| formula | symmetry | case | functional | volume [Å³/atom] |
|---|---|---|---|---|
| monoclinic K₄AgAuBi₂ | #12 | -1% biaxial strain in the (100) plane | SevenNet-0 (machine-learned potential) | 35.6 |
| CoNi3Ge2Si2 | Pm | +0.8% biaxial strain in the (010) plane | DFT (PBE) | 12.9 |
| MgZn2O3 | Cm | +1.6% uniaxial strain along [100] | DFT (PBE) | 12.4 |
| tetragonal Pt₂CoNiAl₄ | #123 | - | PET-OMat-S (machine-learned potential) | 13.4 |
| cubic CsRbNaScF₆ | #216 | - | DFT (PBE) | 17.5 |
| monoclinic PdNi₃Sn₂Si₂ | #6 | -0.5% biaxial strain in the (001) plane | WC | 15.3 |
| trigonal ordered HgGa₀.₅Al₀.₅O₂ | #164 | - | DFT (PBE) | 13.0 |
| monoclinic Mg₃Zn₄O₇ | #8 | Cm order with 43% unlike pairs | DFT (r2SCAN) | 11.8 |